## ScTe2Tl (No. 194)
r2SCAN+rVV10 results
mean Bader atomic volume of thallium: 31.3 Å³
mean Bader atomic volume of scandium: 12.0 Å³
mean Bader atomic volume of tellurium: 40.5 Å³

## YScCu2 (Amm2)
r2SCAN meta-GGA results
mean Bader atomic volume of yttrium: 16.8 Å³
mean Bader atomic volume of scandium: 13.3 Å³
mean Bader atomic volume of copper: 24.2 Å³

## AuPrSn (No. 186)
r2SCAN meta-GGA results
mean Bader atomic volume of praseodymium: 21.4 Å³
mean Bader atomic volume of gold: 28.2 Å³
mean Bader atomic volume of tin: 26.8 Å³

## In4Mg2ScSr (No. 166)
r2SCAN meta-GGA results
mean Bader atomic volume of strontium: 23.2 Å³
mean Bader atomic volume of scandium: 13.5 Å³
mean Bader atomic volume of magnesium: 8.3 Å³
mean Bader atomic volume of indium: 40.0 Å³

## Fe2NiPd (No. 139)
r2SCAN meta-GGA results
mean Bader atomic volume of iron: 11.0 Å³
mean Bader atomic volume of nickel: 11.9 Å³
mean Bader atomic volume of palladium: 16.0 Å³

## AgGa5La (No. 123)
r2SCAN meta-GGA results
mean Bader atomic volume of lanthanum: 21.3 Å³
mean Bader atomic volume of silver: 20.0 Å³
mean Bader atomic volume of gallium: 20.8 Å³

## NaMnGeF5 (C2/c)
r2SCAN+U results
mean Bader atomic volume of sodium: 8.9 Å³
mean Bader atomic volume of manganese: 10.2 Å³
mean Bader atomic volume of germanium: 17.2 Å³
mean Bader atomic volume of fluorine: 16.7 Å³

## BaF5Mn (No. 15)
r2SCAN+U results
mean Bader atomic volume of barium: 23.2 Å³
mean Bader atomic volume of manganese: 7.7 Å³
mean Bader atomic volume of fluorine: 13.9 Å³

## GaHPo (No. 8)
r2SCAN+rVV10 results
mean Bader atomic volume of gallium: 21.7 Å³
mean Bader atomic volume of hydrogen: 10.1 Å³
mean Bader atomic volume of polonium: 46.1 Å³

## F2Mn2O (No. 1)
r2SCAN+U results
mean Bader atomic volume of manganese: 10.9 Å³
mean Bader atomic volume of oxygen: 14.8 Å³
mean Bader atomic volume of fluorine: 13.7 Å³

## AsMn2Te2 (No. 166)
r2SCAN+rVV10 results
mean Bader atomic volume of manganese: 12.2 Å³
mean Bader atomic volume of arsenic: 23.9 Å³
mean Bader atomic volume of tellurium: 33.1 Å³

## Al3Rh2Y (No. 191)
r2SCAN meta-GGA results
mean Bader atomic volume of yttrium: 16.0 Å³
mean Bader atomic volume of rhodium: 28.1 Å³
mean Bader atomic volume of aluminum: 9.9 Å³